First-principles data

## amorphous-phase InGaZnO4, In atom (bonded to 6 O; 3.65 Å from the defect) at an O vacancy (charge 0; the missing O was bonded to 1 In, 2 Ga and 1 Zn; nearest metals Ga at 1.5 Å, Ga at 1.7 Å, Zn at 2.2 Å, In at 2.4 Å and Ga at 3.5 Å)
r2SCAN results
remark: not checked against measurements; a learned potential made the glass; with the core hole its sign may differ
initial-state In 1s core-level binding energy shift relative to the In average in the defect-free film: -0.14 eV
ΔE_B(In 1s, initial state) with respect to the same site in the defect-free cell: -0.03 eV